Calculated properties

- (010) Cu2 Ga1 Y2 surface in C2/c, no. 15, 10.8 Å film: PBEsol density of states within about 0.2 eV of the Fermi energy 0.839 states/eV per atom
- (001) Nb1 Pt3 Rh1 surface in Cmcm, no. 63, 5.8 Å film: r2SCAN density of states within about 0.2 eV of the Fermi energy 0.837 states/eV per atom